At the PBEsol, with HSE06's band energies level, InAl2Sb3 in Imm2 shows a percentage of hole resistivity due to acoustic phonon scattering (rounded to the nearest 5%) of 15 %, a hole momentum relaxation time of 110 fs, a hole mobility μ_h along the most favorable axis, calculated with full matrix elements of 800 cm²/Vs, an absolute value of the Seebeck coefficient S at p = 10¹⁸ cm⁻³ (p-type, same model) of 350 μV K⁻¹, a hole DOS effective mass from the HSE06 band structure of 0.36 m_0 and a weighted hole mobility μ(m*_DOS/m_e)^(3/2) of 120 cm²/Vs. At the PBEsol, with HSE06's band energies level, wurtzite aluminium phosphide in P63mc, No. 186 (carriers: holes) shows a percentage of hole resistivity due to acoustic phonon scattering (rounded to the nearest 5%) of 20 % and a hole DOS effective mass from the HSE06 band structure of 0.97 m_0. According to PBEsol, with HSE06's band energies, BN in P63/mmc (carriers: holes) has a percentage of hole resistivity due to acoustic phonon scattering (rounded to the nearest 5%) of 45 % and a hole DOS effective mass from the HSE06 band structure of 7.40 m_0. At the PBEsol, with HSE06's band energies level, chalcopyrite BCuSe2 shows a percentage of hole resistivity due to acoustic phonon scattering (rounded to the nearest 5%) of 5 %, a hole momentum relaxation time of 210 fs, a mobility of holes in the c direction for tetragonal, trigonal or hexagonal symmetry of 990 cm²/Vs, a hole mobility μ_h along the most favorable axis, calculated with full matrix elements of 990 cm²/Vs, an absolute value of the Seebeck coefficient S at p = 10¹⁸ cm⁻³ (p-type, same model) of 360 μV K⁻¹ and a hole DOS effective mass from the HSE06 band structure of 0.58 m_0. According to PBEsol, with HSE06's band energies, As4S4Si in I-4, No. 82 (carriers: holes) has a percentage of hole resistivity due to acoustic phonon scattering (rounded to the nearest 5%) of 5 % and a hole DOS effective mass from the HSE06 band structure of 0.87 m_0. At the PBEsol, with HSE06's band energies level, molybdenum disulphide (MoS2) in P63/mmc, No. 194 (carriers: holes) shows a percentage of hole resistivity due to acoustic phonon scattering (rounded to the nearest 5%) of 80 % and a hole DOS effective mass from the HSE06 band structure of 0.63 m_0. According to PBEsol, with HSE06's band energies, OSrTeZn in R3m, No. 160 (carriers: holes) has a percentage of hole resistivity due to acoustic phonon scattering (rounded to the nearest 5%) of 0.00 % and a hole DOS effective mass from the HSE06 band structure of 0.60 m_0. According to PBEsol, with HSE06's band energies, ordered W0.5Mo0.5TeSe in P-6m2, No. 187 (carriers: holes) has a percentage of hole resistivity due to acoustic phonon scattering (rounded to the nearest 5%) of 30 % and a hole DOS effective mass from the HSE06 band structure of 3.08 m_0. According to PBEsol, with HSE06's band energies, tungsten sulfoselenide (WSeS) in P63mc, No. 186 (carriers: holes) has a percentage of hole resistivity due to acoustic phonon scattering (rounded to the nearest 5%) of 60 % and a hole DOS effective mass from the HSE06 band structure of 0.61 m_0.